Simulation summary

Task: estimate the r²SCAN+rVV10 result for the (10-10) surface of WC-type HfS (space group P-6m2).
Answer: surface energy 2.00 J/m²

Q: What does r²SCAN+rVV10 give for K₂NaInSb₂ (space group Cmce, orthorhombic)?
A: The formation energy is -0.62 eV per atom.

Task: estimate the DFT (r2SCAN) result for Ba₂LaNi₃O₇ (space group Pmmm, orthorhombic).
Answer: formation energy -2.17 eV per atom

Task: estimate the DFT (r2SCAN) result for AlHf₄N₃ (space group P6₃/mmc, hexagonal).
Answer: formation energy -1.57 eV per atom

Q: What does DFT (r2SCAN) give for SrHgAl (space group Pnma)?
A: The magnetic moment is 0.00 μB per atom.

Task: estimate the DFT (r2SCAN) result for a La₆ZnSi₂(0 1 1) slab (space group Immm, orthorhombic).
Answer: surface energy 0.86 J/m²

Q: What does hybrid DFT (HSE06) give for Cu₂Al₂Se₃S (space group C2, monoclinic)?
A: The formation energy is -0.85 eV per atom.

Task: estimate the DFT (r2SCAN) result for CaCrTeO₆ (space group P-31c, trigonal).
Answer: density 4.65 g/cm³, energy above competing phases 17 meV/atom and cohesive energy 4.81 eV/atom

Task: estimate the DFT (r2SCAN) result for SrSn₃S₄ (space group Pm, monoclinic).
Answer: electronic permittivity by r2SCAN 10.96

Q: What does hybrid DFT (HSE06) give for GeMoO4 (space group I41md)?
A: The volume is 10.3 Å³ per atom.

Task: estimate the DFT (r2SCAN) result for ordered Mg₀.₇₅Zn₀.₂₅Se (space group I-42m, tetragonal).
Answer: density 3.73 g/cm³, energy above competing phases 13 meV/atom and cohesive energy 3.40 eV/atom

Q: What does DFT (r2SCAN) give for an YPt₂Zn₄(3 1 0) slab (space group P4₂/mnm, tetragonal)?
A: The surface energy is 1.29 J/m².